Simulation summary

Compound, Symmetry, System, Functional, Result
Sc3Hf5P8, R-3m, -, HSE06, "near-Fermi-level density of states (DOS, window half-width ≈ 0.4 eV) 0.293 states/eV per atom; shear modulus (VRH average) 85.42 GPa; Hill Young's modulus E_H 211.4 GPa; elastic constant C11 242.5 GPa; elastic constant C12 66.00 GPa; elastic constant C13 94.11 GPa"
TaW5, C2/m, "(100) surface, 14.3 Å film", HSE06, calculated bandgap energy 0.00 eV